- NbSi2 (niobium disilicide) (P6_222), diffusion of interstitial hydrogen, top of the minimum-energy path for diffusion along [001], 2 Si and 1 Nb in the coordination shell of H: r²SCAN QTAIM atomic charge q(H) -0.78 e, Bader atomic volume of hydrogen 4.8 Å³
- V_OH defect (one H inside an O vacancy) in a-In-W-Zn-O with In:W:Zn = 3:1:2, q = 0, d(H–In) = 1.78 Å, 2.37 Å, d_min(H···O) = 2.73 Å: r²SCAN (remark: a learned potential made the glass) QTAIM charge of H -0.37 e
- interstitial H in amorphous Ga-Sn-Zn oxide (Ga:Sn:Zn = 1:2:4), charge 0, with H bonded to Zn at 1.90 Å, Zn at 1.92 Å, Zn at 2.22 Å, and 2.29 Å from the nearest O: r²SCAN (remark: a learned potential made the glass) QTAIM charge of H -0.19 e
- an extra H atom in amorphous Ti47N33O20, in one cell, at the highest saddle of the easiest endless path, with nearby atoms Ti 1.92, Ti 2.11, O 2.17, Ti 2.27, Ti 2.45 Å away: r²SCAN (remark: a learned potential made the glass) Bader charge Q_B of hydrogen -0.59 e, H partial volume (approx.) 4.0 Å³, difference in total cell moment, with added H minus host alone 1.47 μ_B, maximum atomic displacement in the host (occurring for O) 1.14 Å